compound	space group	case	functional	remark	surface energy relative to the bulk and H2 molecules [J/m²]
diamond-cubic germanium	Fd-3m	(111) surface plane, H-passivated thin film, t = 16.6 Å	DFT-r2SCAN	doubtful: it includes the strain energy of another functional's geometry	0.282
4H-carborundum	P63mc	(10-10) surface plane, H-passivated thin film, t = 8.0 Å	DFT (LDA)	-	-0.293
diamond cubic elemental silicon	-	(111) surface plane, H-passivated thin film, t = 9.5 Å	PET-OMat-S (machine-learned potential)	-	0.063
zincblende Si0.5Ge0.5	-	(110) surface plane, H-passivated thin film, t = 5.9 Å	DFT (LDA)	-	0.183